DFT results

PBEsol ΔSCF on r2SCAN+rVV10 geometries gives a surface Rh atom (bonded to H and 9 Rh; level with the adsorbate-free surface's top heavy atom; one of 2 alike) beside the adsorbed product of the step OMe* → H2C=O* + H* (earlier: OMe is adsorbed alone) on pristine Rh(111) (coverage 1.01 per nm²) (remark: the product may have lower forms) a BE(Rh 3d5/2) relative to the Fermi edge with single-line experimental calibration of 306.79 eV and a Rh 3d5/2 BE shift from the substrate signal of -0.43 eV.